wurtzite AlN (P63mc), vacancy of N, charge 0, spin 1/2, about Cs symmetry, nucleus: N with 4 Al at 1.88 to 1.89 Å, 1.88 Å from the atom with the most spin
functional: hybrid DFT (HSE06)
¹⁴N isotropic hyperfine coupling constant: 25.3 MHz
¹⁴N anisotropic hyperfine constant b (A∥ = a + 2b): 2.67 MHz
C_Q(¹⁴N): -0.10 MHz
electric field gradient asymmetry parameter: 0.59
integrated spin magnetization in the atom's Voronoi volume: 0.059 electrons
s contribution to the site's PAW-sphere spin magnetisation: 0.008 electrons

decomposition of surface-bound CH₂ to surface-bound CH and hydrogen adatom on Mo(321)
functional: RPBE//rev-vdW-DF2
E_a from the adsorbed reactant: 0.48 eV

low-density non-crystalline InGaZnO₄ (mass density 5.24 g/cm³), Zn atom (bonded to 4 O at 1.87 to 2.14 Å), defect-free, quenched sample 3
functional: LAK on r2SCAN geometries
remark: such values missed their lab check; a learned potential made the glass
⁶⁷Zn quadrupole coupling constant (C_Q): 30.1 MHz

single Cu adatom on fcc Co(111)
functional: RPBE
shortest interatomic distance to Co at the equilibrium adsorption site (lowest in energy): 2.43 angstrom
vertical adatom height in the most favourable adsorption site, referenced to the clean surface's outermost atom: 1.94 angstrom
q_Bader at the most stable adsorption site: 0.01 e
absolute Hirshfeld spin moment of the adatom at its most stable site: 0.08 Bohr magnetons
hcp-hollow energy minus fcc-hollow energy: -0.025 eV

Al₀.₇₅Sc₀.₂₅N (wurtzite), Ga content 25% of cation sites, stress-free, one quasi-random Al24Sc12Ga12N48 cell
functional: HSE06 on r2SCAN+rVV10 geometries
remark: this method missed its lab check
theoretical E_g (counting any defect levels): 4.62 eV

copper (Fm3̄m), (111) cleavage through a layer of substitutional Pt on Cu sites, 4.52 Pt per nm² or 1 per 4 primitive cells of the plane, neutral cell, cut between atomic planes 2.06 Å apart
functional: PBEsol on rescaled r2SCAN geometries
remark: not checked against measurements
rigid ΔW_sep per Pt atom (doped minus pure crystal): -0.06 eV
σ_max of the rigid traction–separation curve (estimated at the r²SCAN peak position): 24.3 GPa
relative shift of the maximum traction from the pure-crystal value, estimated at the opening of maximum traction in r2SCAN: 2.7 %

amorphous In-Ga-Zn oxide (In:Ga:Zn = 3:1:2), H atom (of a hydroxyl; nearest O at 0.977 and 1.90 Å; its O has Zn at 2.05 Å (which has 4 O), In at 2.39 Å (4 O), In at 2.64 Å (6 O)) at interstitial H (charge -1; as a hydroxyl; nearest metals Zn at 2.3 Å, Zn at 2.5 Å, In at 2.6 Å, In at 2.6 Å and In at 2.9 Å)
functional: LAK on r2SCAN geometries
remark: such values missed their lab check, which had only other elements; a learned potential made the glass; it may ionize in a larger cell; metals trap two of the electrons, and in HSE06 such forms are almost never as stable as charge +1
C_Q(²H): 0.258 MHz
quadrupolar asymmetry parameter η_Q: 0.06

bare C54-TiSi2(001), Cl atom (bonded to Si) of intact adsorbed SiHCl3, coverage 0.64 per nm²
functional: RPBE ΔSCF on r2SCAN+rVV10 geometries
remark: its lab check passed, but had no case like this; the thin slab distorts; the surface is metastable, as it has a lower form; at best metastable, as a reacted form is lower; a charge-transfer final state, so the main line may lie higher
Cl 2p3/2 core-level binding energy (CLBE, Fermi-level reference, aligned to one measured peak): 201.02 eV

RuAl (Pm-3m), Li on Ru's site, rich limits set by the pure elements or spontaneous vacancies, ignoring other compounds
functional: RPBE on r2SCAN geometries
remark: not checked against measurements
E_sol(Li), Ru-rich, μ_Li = E_bulk(Li): 0.51 eV
E_sol(Li), Al-rich, μ_Li = E_bulk(Li): -0.75 eV

ferromagnetic Ni(111) with one Ni atom at a depth of 2.0 Å replaced by Sn
functional: BEEF-vdW on rescaled rev-vdW-DF2 geometries
remark: the same calculation in rev-vdW-DF2 missed its lab check on pure metals
substitution energy (Sn taken from solid α-Sn, Ni returned to ferromagnetic solid Ni): -0.03 eV
seg. energy (ref. like site at depth 4.0 Å, negative favors this site): -0.03 eV

carborundum (F4̄3m), Sn substituting for Si at the (111) coherent twin boundary, a rotation twin, charge 0
functional: DFT (r2SCAN)
remark: not checked against measurements
segregation energy at the site closest to the fault plane (negative = bound): -0.043 eV
change in fault energy per 1% of sites, estimated for a dilute random solid solution: 0.1 mJ/m²

the gas-phase reaction ZnMe2(SMe2) → ZnMe2 + Me2S
functional: ωB97M-V//PBE0-D3(BJ)
remark: not checked against measurements
bond strength as the dissociation enthalpy at T = 298 K: 22.0 kJ mol⁻¹
G(products) − G(reactants) at 298 K and 1 bar: -17 kJ mol⁻¹
G(products) − G(reactants) at 500 K and 1 bar: -46 kJ mol⁻¹
G(products) − G(reactants) at 700 K and 1 bar: -74 kJ mol⁻¹

amorphous In-Zn-O with In:Zn = 1:1, Zn atom (bonded to 3 O; to 4 O without the defect; 1.70 Å from the defect) at an O vacancy (charge 0; the missing O was bonded to 1 In and 3 Zn; nearest metals In at 1.5 Å, Zn at 1.7 Å, Zn at 2.4 Å, Zn at 2.4 Å and In at 3.4 Å)
functional: HSE06 on r2SCAN geometries
remark: such values missed their lab check; a learned potential made the glass
⁶⁷Zn quadrupole coupling constant (C_Q): 13.0 MHz

chlorine-passivated (2×1) reconstruction of the silicon (001) surface, outside the reaction site, reaction SiHCl3(g) → SiHCl2* + Cl* (dissociative adsorption) at the two atoms of one dimer (bare Si and bare Si), 2.36 nm² cell
functional: rev-vdW-DF2//r2SCAN+rVV10
remark: r2SCAN+rVV10 missed its lab check on barriers
forward reaction barrier from the adsorbed state: 0.30 eV
transition state energy with respect to the isolated reactants: -0.30 eV
activation energy for the back reaction: 1.67 eV
energetic span of the reaction path (largest rise from any state to a later one): 0.30 eV

0.25 ML O(hcp)/Ru(0001)-(2×2), surface Ru atom (bonded to 9 Ru, and to Sn of the adsorbate; 1.2 Å below the adsorbate-free surface's top heavy atom) beside intact adsorbed Sn(NMe2)4, coverage 0.99 per nm²
functional: r2SCAN ΔSCF on r2SCAN+rVV10 geometries
remark: its lab check passed, but had no case like this; at best metastable, as a reacted form is lower; a bond of the surface opens
Ru 3d5/2 core-level binding energy (CLBE, Fermi-level reference, aligned to one measured peak): 279.71 eV
Ru 3d5/2 core-level shift with respect to the substrate line: -0.29 eV
Ru 3d5/2 XPS shift due to initial-state effects, measured from the substrate's own peak: -0.28 eV
core-hole screening contribution to the Ru 3d5/2 BE shift relative to the substrate signal: -0.01 eV

gas-phase dissociation GaMeF → GaF + CH3
functional: r2SCAN-D4//ωB97X-D3(BJ)
remark: not checked against measurements
bond strength (BDE, 0 K): 0.75 eV